Calculated properties

alpha-Al₂O₃ (R-3c), (Mg_{Al}–Zn_{Al}) defect complex, charge 0, spin 1, about C1 symmetry, nucleus: Al with 6 O at 1.83 to 2.01 Å, 1.84 Å from the atom with the most spin / PBEsol on HSE06 geometries / quadrupole coupling eQVzz/h of ²⁷Al 3.23 MHz / net spin on the atom (in its Voronoi cell) -0.003 electrons
wurtzite AlN (P6₃mc), (Ti_{Al}–Zr_{Al}) defect complex, charge -1, spin 1/2, about Cs symmetry, nucleus: Al with 4 N at 1.84 to 1.90 Å, 3.27 Å from the atom with the most spin, mean of 2 alike / HSE06 (remark: the ground state is unsure) / quadrupole coupling eQVzz/h of ²⁷Al -2.85 MHz / field-gradient asymmetry η 0.77 / net spin on the atom (in its Voronoi cell) 0.006 electrons / net s spin on the atom (in its PAW sphere) 0.002 electrons / net p spin on the atom (in its PAW sphere) 0.002 electrons / net d spin on the atom (in its PAW sphere) 0.001 electrons